Calculated properties

Crystal, Symmetry, Theory, Result
AlAu2Mg, Fm-3m, PBEsol+SOC, D(E) averaged from about 0.2 eV below to about 0.2 eV above EF 0.268 states/eV per atom; mean magnitude of the group velocity on the Fermi surface 12.62 10⁵ m/s
In2PSb, C2/m, LDA, D(E) averaged from about 0.2 eV below to about 0.2 eV above EF 0.486 states/eV per atom; mean magnitude of the group velocity on the Fermi surface 7.787 10⁵ m/s
AlTe, Fm-3m, LDA, D(E) averaged from about 0.2 eV below to about 0.2 eV above EF 0.422 states/eV per atom; mean magnitude of the group velocity on the Fermi surface 10.30 10⁵ m/s; total-energy difference E − E_R3m 78.13 meV/atom
ZnNiPtAg, I-4m2, v2-sregTM, D(E) averaged from about 0.2 eV below to about 0.2 eV above EF 0.531 states/eV per atom; mean magnitude of the group velocity on the Fermi surface 5.621 10⁵ m/s